[HSE06] an N dangling bond (backed by two Si) near the interface of SiO2 on Si3N4 (model 2), 1.2 Å into the amorphous Si3N4 from interface 2 (remark: one site in one model; this method missed its lab check): (0/-1) charge transition level above the VBM of amorphous Si₃N₄ = 1.56 eV